compound, symmetry, theory, result
CaMgPd, No. 62, DFT (r2SCAN), Pd 4d PDOS per atom integrated over occupied states 9.7; band center ε_4d − EF of occupied Pd states -3.05 eV
BaSr3Au, Pm-3m, DFT (r2SCAN), average interband contribution to Im(ε) in the 800–2500 nm range 27
C4H2KN3O, No. 14, r²SCAN+rVV10, mean net atomic charge of K from Bader analysis 0.88 e; mean net atomic charge of C from Bader analysis 0.89 e; mean net atomic charge of O from Bader analysis -1.29 e; mean net atomic charge of N from Bader analysis -1.36 e; mean net atomic charge of H from Bader analysis 0.48 e
C12H28N12O2, No. 2, hybrid DFT (HSE06), calculated band gap Eg 3.58 eV
Hf2Ti3Sb2, No. 12, DFT (r2SCAN), maximum sphere-projected spin moment 0.89 μB
Ag2(NO3)Br, No. 62, r²SCAN shifted to the HSE06 gap, long-wavelength index of refraction 1.98; high-frequency dielectric constant 3.92; refractive index at 589 nm 2.05; Δn(λ → ∞) 0.130; birefringence value (Δn) at λ = 589 nm 0.159; Vd 19
V2Ni3Pd4, C2/m, DFT (r2SCAN), ΔHf -0.16 eV/atom
La3Au2Zn, No. 65, DFT (r2SCAN), interband ε2 at 0.5 eV 56; interband ε2 at 0.75 eV 45; interband ε2 at 1 eV 30; interband ε2 at 1.25 eV 22; interband ε2 at 1.5 eV 19; interband ε2 at 2 eV 19